Task: estimate the GGA-PBEsol result for C-doped Pbcn Hf₀.₅Zr₀.₅O₂ (6.25 cat.% C) (σ = 0, single SQS configuration, Hf₁₅Zr₁₅C₂O₆₄) (remark: not checked against measurements).
Answer: energy relative to the polar Pca21 phase 136.7 meV per formula unit